DFT-r2SCAN predicts that the barium indium antimonide BaInSb (space group Pnma) has a cell volume per atom of 37 Å³/atom.
EAM (force field) gives NiAu2 (space group I4/mmm) a cell volume per atom of 15 Å³/atom.
DFT-PBEsol gives HfTiAg2 (space group Cmm2) a cell volume per atom of 18 Å³/atom.
MACE-MPA-0 (machine-learned potential) predicts that Co2Pt2NiAl (space group C2/m) has a cell volume per atom of 13 Å³/atom.